Computed values

| compound | space group | system | functional | remark | result |
|---|---|---|---|---|---|
| C15 LaCo2 | Fd-3m | - | r2SCAN+rVV10 | - | D(E) averaged from about 0.2 eV below to about 0.2 eV above E_F 0.982 states/eV per atom; spin polarisation in the vicinity of the Fermi level -41.88 %; largest local spin magnetic moment μ_spin 1.153 μB |
| NbB4 | P63/mmc | - | DFT-r2SCAN | - | D_calc 5.143 g/cm^3; mean nearest-neighbour (NN) spacing 1.836 angstrom; lattice parameter a 2.980 angstrom; unit-cell parameter c 11.43 angstrom; avg. NN distance at the Nb site (8 neighbors) 2.379 angstrom |
| H₄MgRb₂ | I4/mmm | constrained to the Cs₂MgH₄ lattice | DFT-HSE06 | - | calculated smallest valence-to-conduction band gap at the same k-point 4.359 eV |
| CdIn₃Mg₂Sc₆ | C2/m | - | DFT-HSE06 | - | V/N 22.4 Å^3/atom |
| Sc2AuZnSi2 | P-6m2 | - | DFT-r2SCAN | - | formation enthalpy -0.64 eV/atom |
| BaSe₃Zr | Cmmm | constrained to the BaZrS₃ lattice | DFT-HSE06 | - | calculated band gap E_g 0.39 eV |
| CoAl2 | P4/mmm | - | SG4 | - | D(E) averaged from about 0.4 eV below to about 0.4 eV above E_F 0.454 states/eV per atom; VRH shear modulus G 79.61 GPa; isotropic Young's modulus in the Voigt–Reuss–Hill (VRH) scheme 199.0 GPa; highest phonon frequency at q = 0 for the cell used in the calculation 421.9 cm^-1; Hill-averaged Poisson ratio 0.250; longitudinal acoustic velocity (polycrystalline average) 7.455 km/s |
| In2Al2NAs3 | P3m1 | - | DFT-PBEsol | without LO-TO splitting | ω_max(Γ) 504 cm^-1 |
| MgSe | F4̄3m | constrained to the MgPo lattice | DFT-PBEsol | - | static dielectric constant 12.5 |
| NbSiTi | P4/nmm | - | DFT-PBEsol | - | V/N 16.1 Å^3/atom |
| MgSc3Co2 | P4/mmm | - | DFT-r2SCAN | - | V/N 18.3 Å^3/atom |
| Rb2La2SSe3 | P3m1 | on the lattice of Cs2La2SSe3 | DFT-PBEsol | without LO-TO splitting | ω_max(Γ) 222 cm^-1 |
| As₄Ga₂MgSn | I4̄2m | - | DFT-r2SCAN | - | harmonic mean of the directional hole effective masses 0.148 m_e |
| BaTiP2O8 | P-3m1 | - | r2SCAN+D3(BJ) | - | lowest zone-center optical phonon frequency (negative if imaginary) -100.2 cm^-1; average ε_∞ 3.415; directionally averaged long-wavelength refractive index 1.848; birefringence (n_e − n_o) -0.061 |
| AlRhRu | Cmcm | - | DFT-HSE06 | - | calculated band gap E_g 0.00 eV |
| GaInNb | Cmcm | - | DFT-PBEsol | - | formation enthalpy -0.16 eV/atom |